DFT results

Within HSE06 hybrid DFT, Cu_Si in 3C-silicon carbide [F-43m] (3C polytype, charge -1, spin 1, about C3v symmetry, nucleus: C with 3 Si at 1.82 Å and 1 Cu at 1.99 Å, 1.99 Å from the atom with the most spin) is found to have a principal ¹³C hyperfine value (smallest in size) of -2.20 MHz, a principal ¹³C hyperfine value (middle in size) of -2.20 MHz, a principal ¹³C hyperfine value (largest in size) of -3.88 MHz and a core-polarization part of the isotropic ¹³C hyperfine coupling of -2.01 MHz.

Within HSE06 hybrid DFT, N on C's site next to N on C's site in C [Fd-3m] (charge +1, spin 1/2, about D3d symmetry, nucleus: C with 1 N at 1.48 Å and 3 C at 1.53 to 1.55 Å, 1.48 Å from the atom with the most spin, mean of 6 alike) is found to have a principal ¹³C hyperfine value (smallest in size) of -10.6 MHz, a principal ¹³C hyperfine value (middle in size) of -14.0 MHz, a principal ¹³C hyperfine value (largest in size) of -15.0 MHz and a core-polarization part of the isotropic ¹³C hyperfine coupling of 1.60 MHz.